Calculated properties

## orthorhombic Nb3MoW in Cmcm
r²SCAN results
mean distance from W to its 8 nearest neighbours: 2.788 Å